Computed values

Ba3SnS4 (space group Pmm2) by PET-OMAD-S (machine-learned potential) → formation enthalpy -1.68 eV/atom
Ga2Al2PSb2As (space group C2) by hybrid DFT (HSE06) → formation enthalpy -0.40 eV/atom
RbNaO (space group F-43m) by hybrid DFT (HSE06) → formation enthalpy -0.89 eV/atom
Ta4C2SiGe (space group P-6m2) by TM → formation enthalpy -0.62 eV/atom
BaEuIr2Ge6 (space group Amm2) by DFT (r2SCAN) → formation enthalpy -0.60 eV/atom
Pd3InSnSe2 (space group R-3m) by DFT-PBEsol → formation enthalpy -0.45 eV/atom
Ca3Zn2P4 (space group C2/m) by r²SCAN+D3(BJ)-ATM → formation enthalpy -1.04 eV/atom
Sr2LaNbO6 (space group C2/m) by DFT (r2SCAN) → formation enthalpy -3.33 eV/atom
Sr3CaN4H2 (space group P1) by BEEF-vdW → formation enthalpy -0.56 eV/atom
TiZn2 (space group P-3m1) by r²SCAN+SOC → formation enthalpy -0.16 eV/atom
Li4NiZn3 (space group P4/mmm) by hybrid DFT (HSE06) (remark: doubtful: it includes the strain energy of another functional's geometry) → formation enthalpy -0.05 eV/atom
Rb2ZrCl6 (space group R-3) by rVV10 → formation enthalpy -2.20 eV/atom
CaBe2P2 (space group P-3m1) by vdW-DF3-opt1 → formation enthalpy -0.82 eV/atom
CaCu2Ge2 (space group I4/mmm) by TM → formation enthalpy -0.40 eV/atom
KCo2As2 (space group I4/mmm) by DFT-PBEsol → formation enthalpy -0.41 eV/atom
Ti2NiAg (space group P4/mmm) by rSCAN → formation enthalpy -0.10 eV/atom